Q: What does HSE06 with spin-orbit coupling where it matters, at 300 K give for Sn2GeN4 (Fd-3m, no. 227)?
A: The density-of-states mass of the electrons in HSE06 is 0.16 mₑ.

Q: What does HSE06 with spin-orbit coupling where it matters, at 300 K give for TeO3 (tellurium trioxide) (P321, no. 150) (carriers: electrons)?
A: The density-of-states mass of the electrons in HSE06 is 0.49 mₑ.

Task: estimate the HSE06 with spin-orbit coupling where it matters, at 300 K result for In3GaN4 (Pmn21, no. 31) (carriers: electrons).
Answer: density-of-states mass of the electrons in HSE06 0.10 mₑ

Task: estimate the HSE06 with spin-orbit coupling where it matters, at 300 K result for In4GaN5 (P21).
Answer: density-of-states mass of the electrons in HSE06 0.10 mₑ